Crystal; Space group; Theory; Computed band-gap energy [eV]
Mn₆GaSnC₂; P4/mmm, tetragonal; GGA-PBEsol; 0.00